TaAs2 (tantalum diarsenide) in C2/m, #12 was studied in r2SCAN meta-GGA, where its formation energy per atom equals -0.5 eV atom⁻¹.
RuPdSi4 in R-3m was studied in optB88-vdW (remark: doubtful: it includes the strain energy of another functional's geometry), where its formation energy per atom equals -0.2 eV atom⁻¹.
Within r2SCAN meta-GGA, S2SeY2 in C2/m, #12 is found to have a formation energy per atom of -2.3 eV atom⁻¹.
Within HSE06 hybrid DFT, Al4Ga2P3Sb3 in P-4m2, #115 (P-4m2 chemical order, 44% hetero-pairs) is found to have a formation energy per atom of -0.4 eV atom⁻¹.
Within HSE06 hybrid DFT, ScPt2Au in P4/mmm (remark: doubtful: it includes the strain energy of another functional's geometry) is found to have a formation energy per atom of -1.1 eV atom⁻¹.
Within r²SCAN+rVV10, Sc4RhAu2Ga in R-3m is found to have a formation energy per atom of -0.9 eV atom⁻¹.
GeLa2Lu2OSi in Cmcm, #63 was studied in BEEF-vdW (remark: doubtful: it includes the strain energy of another functional's geometry), where its formation energy per atom equals -1.4 eV atom⁻¹.
CoNi2Si4Ti2 in P-3m1, #164 was studied in MACE-MPA-0 (machine-learned potential), where its formation energy per atom equals -0.5 eV atom⁻¹.
Within GGA-PBEsol, GePt2SbSr in P4/nmm, #129 is found to have a formation energy per atom of -0.8 eV atom⁻¹.
Within PET-OMAD-S (machine-learned potential), ordered Ga0.5In0.5P0.75As0.25 in I-4m2, #119 is found to have a formation energy per atom of -0.3 eV atom⁻¹.
Br2CaClK in Cmcm, #63 was studied in DFT-LDA, where its formation energy per atom equals -2.3 eV atom⁻¹.
Within mBEEF, Ga4Pd3PtSr2 in P-4m2, #115 (remark: doubtful: it includes the strain energy of another functional's geometry) is found to have a formation energy per atom of -0.9 eV atom⁻¹.